DFT results

Q: What does PBEsol ΔSCF on r2SCAN+rVV10 geometries give for an N atom (in C6H18N3Si; bonded to 2 C and Si) of reacted SiH(NMe2)3 (split into C6H18N3Si (on N and Si) and H (on N)) on clean (0001) surface of β-Si3N4 (coverage = 0.67/nm2) (remark: its lab check passed, but had no case like this; the surface is metastable, as it has a lower form; other products may be lower)?
A: The N 1s binding energy (referenced to the vacuum level of the adsorbate-free surface, calibrated to one measured line) is 404.01 eV and the N 1s core-level shift with respect to the substrate line is 1.20 eV.

Q: What does HSE06+D3(BJ)//r2SCAN+rVV10 give for a supported 4-atom Mn cluster on hydroxylated m-HfO2(-111) bearing 2.3 terminal and 2.3 bridging OH groups per square nanometre (lowest-lying isomer found, unreacted with the support) (remark: the same calculation in r2SCAN+rVV10 missed its lab check; rests on an intact structure that is metastable against reacting with the surface)?
A: The −E_form per atom of the adsorbed cluster, relative to isolated adatoms (positive = stable) is 0.58 eV, the energy released per atom on forming the adsorbed cluster from free gas-phase atoms (positive if exothermic) is 1.56 eV and the reaction energy for dissociation into adsorbed fragments of 2 and 2 atoms is 0.28 eV.

Task: estimate the r2SCAN+rVV10 result for a surface O atom (bonded to 3 La, and to Si of the adsorbate; 0.1 Å below the adsorbate-free surface's top heavy atom) beside reacted SiMe3Cl (split into C3H9Si (on O) and Cl (on La)) on hydroxylated hexagonal La2O3(0001) (10.0 OH/nm²) (coverage = 0.83/nm2) (remark: one of several forms of this termination; the surface is metastable, as it has a lower form; other products may be lower).
Answer: shortest O-La bond distance 2.51 Å, maximum O–La bond length 2.83 Å and bond length between surface O and adsorbate Si 1.63 Å

Q: What does harmonic transition-state theory on RPBE//rev-vdW-DF2 give for the reaction Ni(acac)* → Ni* + acac* on Al-terminated Ni2Al3(10-11) (acac: acetylacetonate) (remark: the barrier may be too low, as DFT didn't follow the whole path; the barrier may be far too high, as the path may not begin at the reactant's lowest pose; an earlier saddle may be higher)?
A: The log10(kf/s⁻¹) at 200 °C is 6.2, the log10(kf/s⁻¹) at 300 °C is 7.5, the log10(kf/s⁻¹) at 400 °C is 8.4 and the log10(k_rev/s⁻¹) at 300 °C, per site at unit coverages is 8.8.

Q: What does r2SCAN+rVV10 give for Ti(OiPr)4 adsorbed on Ge(100)-(2×1), with one OH and one H on each dimer, and every OH on the same side of the row (0.39 intact molecules per nm²) (remark: at best metastable, as a reacted form is lower in r2SCAN+rVV10)?
A: The deformation energy of the surface is 0.11 eV, the adsorbate contribution to the deformation energy is 0.46 eV, the adsorbate-surface interaction energy relative to the deformed fragments is -1.75 eV and the ΔEc,nl on adsorption (nonlocal dispersion term) is -0.66 eV.

Q: What does LC-ωPBE-D3(BJ)/SMD//B3LYP-D4 give for the aqueous reaction H3PO4 + Zn(OH)(TeH)(H2O)2 → Zn(OH)(OP(O)(OH)2)(H2O)2 + TeH2 (undissociated molecules at 1 mol/L in pure water, no explicit solvent) (remark: checked against only a few measurements)?
A: The ΔrG(25 °C) is -4.1 kJ/mol.

Q: What does HSE06 on r2SCAN geometries give for an O atom (bonded to 1 Ga and 2 Zn; 3.74 Å from the defect) at an O vacancy (charge 0; the missing O was bonded to 2 Ga and 1 Zn; nearest metals Ga at 1.5 Å, Ga at 1.6 Å, Zn at 1.6 Å, Zn at 3.7 Å and Ga at 3.8 Å) in a-Ga-Zn-O (cation ratio Ga:Zn = 2:1) (remark: such values missed their lab check; a learned potential made the glass)?
A: The ¹⁷O C_Q is 6.61 MHz.

Q: What does DFT-PBEsol give for the band of the bend of OH bonded to Si (the higher in wavenumber of 2 such; one mode per cell) at the reacting site after the step O-H* + SiMe3(OMe) → O-SiMe2(OMe)* + CH4 on Q³ α-cristobalite SiO2(101) surface (4.9 SiOH nm⁻²) (in-plane cell area of 1.6 nm²) (remark: such values missed their lab check in r2SCAN+rVV10; the product may have lower forms)?
A: The harmonic frequency ω is 1077 1/cm.

Q: What does rev-vdW-DF2 give for the sublimation 1/2 Mn2(C7H12N3)2(C5H5)2(s) → MnC12H17N3(g) (C7H12N3 has SMILES C1CN=C2[N-]CCCN2C1) (molecular crystal, space group P-1, 1 formula unit per primitive cell) (remark: this method missed its lab check on differences between like compounds; the crystal's bond lengths may be wrong, to judge by measurements; this functional's sublimation energies depend on the pseudopotentials)?
A: The sublimation energy at 0 K without ZPE is 161.8 kJ/mol and the molar enthalpy of sublimation at T = 298 K is 156.3 kJ/mol.

Task: estimate the RPBE//rev-vdW-DF2 result for SiH3 adsorbate on the Si-terminated (011) surface of IrSi (axis setting b < a < c) precovered with 5.1 F atoms per nm² (in-plane cell area 1.57 nm²) (remark: the same calculation in rev-vdW-DF2 missed its lab check on clean surfaces).
Answer: formation energy relative to SiH4(g) and H2(g) -0.93 eV

Q: What does ωB97M-V/SMD//B3LYP-D4 give for the aqueous cleavage of the B-N bond of B(OH)2-NHBH2 (a cluster model of boron nitride) by water (3 further explicit waters, in pure water, associative path) (remark: this method missed its lab check; a lower path may exist)?
A: The log10 of the Eyring rate constant per bond (s⁻¹) in pure water at 25 °C is -4.9.

Q: What does rev-vdW-DF2 give for MoCl5 on Mo(110) with 14.3 preadsorbed Al atoms per nm² (in-plane cell area 1.12 nm²) (remark: it may split as it lands)?
A: The d_min(Mo–Al), adsorbate Mo to surface Al is 2.56 Å, the d_min(Cl–Al), adsorbate Cl to surface Al is 2.27 Å and the longest Mo-Cl bond length in the adsorbate is 2.71 Å.

Q: What does HSE06 on r2SCAN+rVV10 geometries give for HfS2, P-3m1 phase, with 2.08% of S replaced by Cl (6.2 × 10^20 cm^-3) (bulk layered material, ordered neutral dopants, lattice constants fixed at pristine r2SCAN+rVV10 values, SOC neglected) (remark: not checked against measurements)?
A: The free-electron count per dopant is 1 and the calculated intrinsic band gap of the host material is 1.855 eV.

Q: What does optB88-vdW//rev-vdW-DF2 give for the reaction CH3OH* → CH3* + OH* on Ir(211) precovered with 1.6 (Cp) per nm² (1.82 nm² cell) (remark: the same calculation in rev-vdW-DF2 missed its lab check on clean surfaces' barriers; the clean surface's cell may differ in width)?
A: The transition-state energy relative to that on the clean surface, both referenced to the gas phase is 0.16 eV.

Task: estimate the LAK on r2SCAN geometries result for GaSb:Ge (F-43m, N_Ge = 5.5×10²⁰ cm⁻³, 3.12% of Sb sites) (regular array of uncharged dopant atoms, r2SCAN+rVV10-optimized cell of the undoped host, spin-orbit effects omitted) (remark: the same calculation in HSE06 missed its lab check).
Answer: Burstein–Moss shift ΔEBM (undoped host, rigid bands, same hole concentration) 0.471 eV, rigid-band m*_opt of the dopant-free host at matched hole concentration 0.325 m_0 and unscreened plasma energy of the undoped host in the rigid-band approximation at the same hole concentration 1.53 eV

Task: estimate the DFT (r2SCAN) result for an O atom (bonded to 4 Zn; 2.83 Å from the defect) at an O vacancy holding one H (charge +1; as H on metal; the missing O was bonded to 5 Zn; nearest metals Zn at 2.1 Å, Zn at 2.1 Å, Zn at 2.4 Å, Zn at 2.4 Å and Zn at 2.8 Å) in amorphous Ga-Zn oxide (Ga:Zn = 1:5) (remark: not checked against measurements; a learned potential made the glass; without the cell's charged background, about 0.2 eV higher per unit of positive charge; with the core hole its sign may differ).
Answer: initial-state O 1s binding energy relative to the average for oxygen in the defect-free film 0.12 eV and initial-state oxygen 1s core-electron binding energy minus that of the same atom without the defect 0.02 eV

Q: What does PBEsol + SOC + Landauer transport give for the N-terminated rock-salt TaN(111)/fcc Rh(111) interface (from bottom to top, interface supercell of 3:4 surface cells, strain no more than 0.1%, close-packed rows 30° off those of the crystal before) (remark: the same calculation in r2SCAN missed its lab check on sharp joins of pure metals; an idealized interface; a layer is distorted or partly rebuilt)?
A: The area-normalized resistance is 9.47 fΩ m², the mean electron reflectivity (incidence from the lower TaN) is 93.7 %, the average probability that an electron coming from the upper Rh is reflected is 95.4 % and the Landauer conductance per unit cross-sectional area is 0.09979 ×10¹⁵ S/m².

Q: What does rev-vdW-DF2 with spin-orbit coupling give for a bilayer of GaSe-type GaInS2 (S-In-Ga-S from the bottom) on HfSe2 in AbC AbbA stacking (site letters run upward, cations lowercase and anions uppercase, layers constrained to equal in-plane lattice constants) (remark: not checked against measurements)?
A: The VB edge position at Γ relative to E_vac on the upper side is -5.179 eV, the VBM weight on layer 1 from the bottom is 100 %, the VBM weight on layer 2 from the bottom is 0.00 %, the conduction band edge at M with respect to the vacuum level above the slab is -4.879 eV, the layer-projected weight of the conduction band minimum (CBM) on layer 1 from the bottom is 99 % and the layer-projected weight of the conduction band minimum (CBM) on layer 2 from the bottom is 1 %.

Q: What does hybrid DFT (HSE06) give for hafnium substituting for aluminum near the interface of amorphous HfO2 on amorphous Al2O3 (2.1 Å into the amorphous Al2O3 from interface 1, at a site bonded to 5 O, Fermi level at the VBM of amorphous HfO2, against hcp Hf and fcc Al) (remark: one site in one model; a hybrid's energy for a metal is a doubtful reference; not checked against measurements)?
A: The E^f (q = +1) is -4.43 eV and the E^f (q = 0) is 0.97 eV.

Task: estimate the RPBE//rev-vdW-DF2 result for NH2NH adsorbed on Ru(10-15) precovered with 2,4-dimethylpentadienyl at 1.2 per nm² (1.69 nm² cell, dmpd: 2,4-dimethylpentadienyl) (remark: the same calculation in rev-vdW-DF2 missed its lab check on clean surfaces; the clean surface was searched harder than the layer; the clean surface's cell may differ in width).
Answer: change in adsorption energy relative to the clean surface (positive = weaker binding) 0.29 eV

Task: estimate the DFT (r2SCAN) result for Re on Si's site in TiSi2 [Cmcm] (the lowest of the inequivalent sites).
Answer: Bader charge on Re -0.84 e, μ(Re) 0 μB, V_rel 5.5 Å³, closest Re-Si contact 2.50 Å and closest Re-Ti contact 2.55 Å

Q: What does hybrid DFT (HSE06) give for interstitial H (charge 0; as H on metal; nearest metals Zn at 1.7 Å, Zn at 1.8 Å, Ga at 3.1 Å, Zn at 3.4 Å and Ga at 3.6 Å) in low-density amorphous InGaZnO4 (5.53 g/cm³) (remark: not checked against measurements; a learned potential made the glass; the structure isn't a minimum in HSE06)?
A: The energy gained per defect on disproportionation into the two neighbouring charge states, positive if this form is never stable, hydride only at -1 is 2.39 eV.

Task: estimate the ωB97M-V/SMD//B3LYP-D4 with no outer waters result for [MoO(C5H7O2)(OH)2(H2O)] in aqueous solution (distorted octahedral, doublet, ligand bound by 2 carbonyl O; ligand, in any protonation state: acetylacetonate).
Answer: E_HOMO -8.867 eV, orbital energy of the possibly diffuse LUMO -0.088 eV, implicit-solvent free energy of solvation -102.1 kJ/mol and dipole moment 8.39 D

Q: What does r2SCAN on HSE06 geometries give for a Tc-for-Ti substitution in antiferrodistortive SrTiO3 (charge -1, spin 1, about C2h symmetry, nucleus: O with 1 Ti at 1.87 Å, 1 Tc at 2.01 Å and 2 Sr at 2.70 to 2.71 Å, 2.01 Å from the atom with the most spin, mean of 2 alike) (remark: some of the distortion may be the host's own; in a test radical the isotropic part was over 25% off the all-electron value)?
A: The isotropic ¹⁷O HFCC is -2.91 MHz and the electron–nuclear dipolar coupling constant T for ¹⁷O (A∥ = A_iso + 2T) is 2.27 MHz.